At the HSE06 level, monoclinic ordered Hf0.75Ti0.25Si in #6 shows a calculated SOC-corrected band gap of 0.00 eV. At the r2SCAN level, monoclinic As1 Sb3 Sc6 Se2 in #12 shows a calculated SOC-corrected band gap of 0.00 eV. At the r2SCAN level, monoclinic Au4 P2 Sr3 in #12 shows a calculated SOC-corrected band gap of 0.00 eV. At the r2SCAN level, La2PtAuGe4 in Amm2 shows a calculated SOC-corrected band gap of 0.00 eV. According to HSE06, rhombohedral As2 Ca1 Sn2 in #166 has a calculated SOC-corrected band gap of 0.00 eV. According to r2SCAN, Ta2NiRu in I4/mmm has a calculated SOC-corrected band gap of 0.00 eV. According to r2SCAN, orthorhombic Ir1 Sb1 Y2 in #38 has a calculated SOC-corrected band gap of 0.00 eV. According to r2SCAN+rVV10, monoclinic Pd1 Sb4 in #14 has a calculated SOC-corrected band gap of 0.00 eV. At the r2SCAN level, trigonal ordered Hf1.5Zr0.5SnC in #156 shows a calculated SOC-corrected band gap of 0.00 eV. At the HSE06 level, triclinic Al1 Ca3 F1 O14 Si3 Ti2 in #2 shows a calculated SOC-corrected band gap of 4.79 eV. According to r2SCAN, tetragonal Au1 Ga2 Mn1 Rh4 in #123 has a calculated SOC-corrected band gap of 0.00 eV. At the r2SCAN level, La4PtAu3 in Pmm2 shows a calculated SOC-corrected band gap of 0.00 eV. According to r2SCAN, tetragonal La1 Ni1 Sb2 in #129 has a calculated SOC-corrected band gap of 0.00 eV. At the r2SCAN+rVV10 level, cubic Ga1 Te8 Ti4 in #216 shows a calculated SOC-corrected band gap of 0.00 eV. At the r2SCAN level, tetragonal Cu2 In1 Pt6 in #136 shows a calculated SOC-corrected band gap of 0.00 eV. According to HSE06, monoclinic Ag1 Au1 Se2 Te2 in #13 has a calculated SOC-corrected band gap of 0.00 eV.